Simulation summary

* Ge(100)-(2×1), with one Cl on each dimer atom, etch step (*Ge)2GeCl2 + Cl(g) → (*Ge)GeCl3 + *Ge• (Cl• breaking the Ge-Ge back bond; once the site has reacted with 1 Cl2), 1.28 nm² cell: transition-state theory on HSE06-D3(BJ)//r²SCAN+rVV10 with a ωB97M-V cluster correction (remark: r2SCAN+rVV10 missed its lab check on barriers; includes the strain of a crowded layer; semilocal DFT tends to lower or remove radicals' barriers; the path was followed in a higher electronic state) log10 of the first-order rate constant in s⁻¹ for reaction of the adsorbed reactant at 25 °C 7.9, log10 of the first-order rate constant in s⁻¹ for reaction of the adsorbed reactant at 250 °C 9.5, log10 of the first-order rate constant in s⁻¹ for reaction of the adsorbed reactant at 600 °C 10.3
* Cl-terminated Si(100)-(2×1), one Cl per dimer atom, etch step (*Ge)2(*SiCl)SiCl → the surface without it + SiCl2(g) (SiCl2 leaving, with its neighbour's Cl; Ge in place of two of the site's Si neighbours), simulation cell with a 1.18 nm² cross-section parallel to the surface: transition-state theory on HSE06-D3(BJ)//r²SCAN+rVV10 (remark: r2SCAN+rVV10 missed its lab check on barriers; for the first to leave a perfect terrace; the products lie above the transition state; the saddle may be that of another motion) log10(k [s⁻¹]) of the activated step at 25 °C -65.5, log10(k [s⁻¹]) of the activated step at 250 °C -30.8, log10(k [s⁻¹]) of the activated step at 600 °C -12.3
* bare α-Al2O3(0001), reaction HfCl3* → HfCl2* + Cl* (further dissociation; following HfCl4 → HfCl3* + Cl*; the grafted Hf is bonded to three O of the surface), 1.37 nm² cell: transition-state theory on r²SCAN+rVV10 (remark: not checked against measurements; a lower path may exist) log10[k(100 °C)/s⁻¹], starting from the first state of the path -21.3, log10[k(200 °C)/s⁻¹], starting from the first state of the path -14.1, log10[k(300 °C)/s⁻¹], starting from the first state of the path -9.4, log10[k(400 °C)/s⁻¹], starting from the first state of the path -6.1
* otherwise unpassivated GaN(10-10) surface, reaction SiH3* + H* → SiH2* + H2(g) (elimination from an adsorbed fragment; the group's H leaves with the other site's H) at two bonded surface atoms (Ga-H and N-SiH3), cell cross-section 1.32 nm² parallel to the surface: transition-state theory on rev-vdW-DF2//r²SCAN+rVV10 (remark: not checked against measurements; the products lie above the transition state) common logarithm of the reaction rate constant over the barrier (s⁻¹) at T = 700 °C 3.6, common logarithm of the reaction rate constant over the barrier (s⁻¹) at T = 900 °C 5.3, common logarithm of the reaction rate constant over the barrier (s⁻¹) at T = 1100 °C 6.6
* Ge(001)-(2×1):H surface, apart from the reacting sites, reaction Cl* + H* → HCl(g) (recombinative desorption) at the two atoms of one dimer (Ge-Cl and Si-H), cell cross-section 2.56 nm² parallel to the surface: transition-state theory on HSE06-D3(BJ)//r²SCAN+rVV10 (remark: r2SCAN+rVV10 missed its lab check on barriers; the products lie above the transition state; the saddle may be that of another motion) common logarithm of the reaction rate constant over the barrier (s⁻¹) at T = 300 °C -5.3, common logarithm of the reaction rate constant over the barrier (s⁻¹) at T = 400 °C -2.3, common logarithm of the reaction rate constant over the barrier (s⁻¹) at T = 500 °C -0.1
* α-cristobalite SiO2(101) with 2.4 OSiMe3 and 2.4 OH per nm², etch step (*O)Si(CH3)3 + HCl(g) + H2O(g) → (*O)SiCl(CH3)2 + CH4(g) + H2O(g) (HCl replacing CH3, with H2O as the proton's relay), 1.63 nm² cell: transition-state theory on r²SCAN+rVV10 (remark: this method missed its lab check on barriers; a higher saddle may lie on the way) log10 of the first-order rate constant in s⁻¹ for reaction of the adsorbed reactant at 25 °C -25.0, log10 of the first-order rate constant in s⁻¹ for reaction of the adsorbed reactant at 250 °C -8.9, log10 of the first-order rate constant in s⁻¹ for reaction of the adsorbed reactant at 600 °C -0.3
* bare monoclinic ZrO2(-111), reaction HfCl4 → HfCl3* + Cl* (dissociative adsorption), 1.33 nm² cell: transition-state theory on r²SCAN+rVV10 (remark: this method missed its lab check on barriers; a lower path may exist) log₁₀ of the first-order rate constant for reaction from the adsorbed state, in s⁻¹, at 100 °C 0.9, log₁₀ of the first-order rate constant for reaction from the adsorbed state, in s⁻¹, at 200 °C 3.4, log₁₀ of the first-order rate constant for reaction from the adsorbed state, in s⁻¹, at 300 °C 4.9, log₁₀ of the first-order rate constant for reaction from the adsorbed state, in s⁻¹, at 400 °C 6.1
* β-Si3N4(0001) with 6.0 NH2 and 6.0 NH per nm², reaction N-H* + AlEt3 → N-AlEt2* + C2H6 (first ligand exchange), 1.50 nm² cell: transition-state theory on HSE06-D3(BJ)//r²SCAN+rVV10 (remark: r2SCAN+rVV10 missed its lab check on barriers) log₁₀ of the first-order rate constant for reaction from the adsorbed state, in s⁻¹, at 100 °C -2.2, log₁₀ of the first-order rate constant for reaction from the adsorbed state, in s⁻¹, at 200 °C 0.9, log₁₀ of the first-order rate constant for reaction from the adsorbed state, in s⁻¹, at 300 °C 3.0, log₁₀ of the first-order rate constant for reaction from the adsorbed state, in s⁻¹, at 400 °C 4.4
* OH-covered a-HfO2 with 6.7 OH nm⁻², reaction O-H* + AlCl3 → O-AlCl2* + HCl (first ligand exchange), cell cross-section 1.19 nm² parallel to the surface: transition-state theory on RPBE//r²SCAN+rVV10 (remark: r2SCAN+rVV10 missed its lab check on barriers; a higher saddle may lie on the way; a more strongly bound state lies off this path; one patch of a glass that a learned potential made; the products lie above the transition state) log₁₀ of the first-order rate constant for reaction from the adsorbed state, in s⁻¹, at 100 °C -2.1, log₁₀ of the first-order rate constant for reaction from the adsorbed state, in s⁻¹, at 200 °C 1.0, log₁₀ of the first-order rate constant for reaction from the adsorbed state, in s⁻¹, at 300 °C 3.0, log₁₀ of the first-order rate constant for reaction from the adsorbed state, in s⁻¹, at 400 °C 4.4
* otherwise hydrogen-terminated silicon (001)-(2×1) with one carbon atom just below the adsorption site, reaction Ge2H6(g) → GeH3* + GeH3* (dissociative adsorption) at the two atoms of one dimer (bare Si and bare Si), cell cross-section 2.36 nm² parallel to the surface: transition-state theory on HSE06-D3(BJ)//r²SCAN+rVV10 with a ωB97M-V cluster correction (remark: r2SCAN+rVV10 missed its lab check on barriers; a lower path may exist) log₁₀ of the first-order rate constant for reaction from the adsorbed state, in s⁻¹, at 800 °C 8.3, log₁₀ of the first-order rate constant for reaction from the adsorbed state, in s⁻¹, at 1000 °C 8.9
* GaAs(110), with one OH on each top Ga and one H on each top As, etch step *Ga + *OH + HBr(g) → *Ga-Br + H2O(g) (HBr turning OH into H2O), 1.35 nm² cell: transition-state theory on rev-vdW-DF2//r²SCAN+rVV10 (remark: not checked against measurements; a higher saddle may lie on the way; the saddle covers only a later part of the step; the surface is metastable, as it has a lower form) lg k from the beginning of the path, k in s⁻¹, at 25 °C 10.2, lg k from the beginning of the path, k in s⁻¹, at 250 °C 11.0, lg k from the beginning of the path, k in s⁻¹, at 600 °C 11.5
* otherwise clean Ge(001)-(2×1) with the first atom dimerised to one Sn atom, reaction H* + H* → H2(g) (recombinative desorption) at neighbouring atoms of two dimers in one row (Ge-H and Ge-H), cell cross-section 2.56 nm² parallel to the surface: transition-state theory on rev-vdW-DF2//r²SCAN+rVV10 (remark: r2SCAN+rVV10 missed its lab check on barriers) common logarithm of the reaction rate constant over the barrier (s⁻¹) at T = 300 °C 2.7, common logarithm of the reaction rate constant over the barrier (s⁻¹) at T = 400 °C 4.3, common logarithm of the reaction rate constant over the barrier (s⁻¹) at T = 500 °C 5.4
* Mo(110) clean surface, reaction N2H4 → NH2* + NH2* (dissociative adsorption), cell cross-section 1.12 nm² parallel to the surface: transition-state theory on RPBE//r²SCAN+rVV10 (remark: r2SCAN+rVV10 missed its lab check on barriers) log₁₀ of the first-order rate constant for reaction from the adsorbed state, in s⁻¹, at 100 °C 10.9, log₁₀ of the first-order rate constant for reaction from the adsorbed state, in s⁻¹, at 200 °C 11.5, log₁₀ of the first-order rate constant for reaction from the adsorbed state, in s⁻¹, at 300 °C 11.8, log₁₀ of the first-order rate constant for reaction from the adsorbed state, in s⁻¹, at 400 °C 12.1
* H-covered AlN(0001), reaction GaH(g) + H* → GaH2* (insertion in a surface bond) at a surface Al atom, H on three top atoms in four, 1.00 nm² cell: transition-state theory on ωB97M-V//r²SCAN+rVV10 (remark: not checked against measurements) log₁₀ of the first-order rate constant for reaction from the adsorbed state, in s⁻¹, at 1100 °C 8.1, log₁₀ of the first-order rate constant for reaction from the adsorbed state, in s⁻¹, at 1350 °C 8.9, log₁₀ of the first-order rate constant for reaction from the adsorbed state, in s⁻¹, at 1600 °C 9.5
* bare W(110), reaction Ru(dmbd)(CO)3 → Ru(dmbd)(CO)2* + CO* (dissociative adsorption; dmbd = 2,3-dimethylbutadiene), 1.13 nm² cell: transition-state theory on rev-vdW-DF2//r²SCAN+rVV10 (remark: r2SCAN+rVV10 missed its lab check on barriers) log₁₀ of the first-order rate constant for reaction from the adsorbed state, in s⁻¹, at 100 °C 3.5, log₁₀ of the first-order rate constant for reaction from the adsorbed state, in s⁻¹, at 200 °C 5.5, log₁₀ of the first-order rate constant for reaction from the adsorbed state, in s⁻¹, at 300 °C 6.8, log₁₀ of the first-order rate constant for reaction from the adsorbed state, in s⁻¹, at 400 °C 7.7
* glassy AlF3, ligand transfer F* + AlCl(CH3)2 → Cl* + AlF(CH3)2, which hands Cl to a top Al atom (originally bonded to 5 F), simulation cell with a 1.39 nm² cross-section parallel to the surface: transition-state theory on ωB97M-V//r²SCAN+rVV10 (remark: r2SCAN+rVV10 missed its lab check on barriers; a higher saddle may lie on the way; a lower path may exist; one site of one small amorphous model; the barrier may be largely the molecule's release from another site; the products lie above the transition state) log10 of the first-order rate constant in s⁻¹ for reaction of the adsorbed reactant at 150 °C 1.8, log10 of the first-order rate constant in s⁻¹ for reaction of the adsorbed reactant at 250 °C 3.9, log10 of the first-order rate constant in s⁻¹ for reaction of the adsorbed reactant at 350 °C 5.3